DFT results

Zinc at the gallium position adjacent to zinc at the gallium position in GaN (charge 0, spin 1, about Cs symmetry, nucleus: Ga with 4 N at 1.92 to 1.96 Å, 3.83 Å from the atom with the most spin) was studied in r2SCAN on HSE06 geometries (remark: probably depends on the cell's size), where its C_Q(⁶⁹Ga) equals -10.1 MHz and its site spin magnetisation (Voronoi-cell integration) equals -0.001 electrons.

Within DD-PBE0 on HSE06 geometries, calcium at the gallium position adjacent to interstitial gallium in β-Ga2O3 (C2/m) (charge +1, spin 1/2, on the Ga site with 6 O at a mean 2.00 Å, about C1 symmetry, nucleus: Ga with 4 O at 1.82 to 2.12 Å and 1 Ga at 2.47 Å, part of the defect and with the most spin) (remark: this charge is never the stable one) is found to have a C_Q(⁶⁹Ga) of -17.3 MHz and a site spin magnetisation (Voronoi-cell integration) of 0.284 electrons.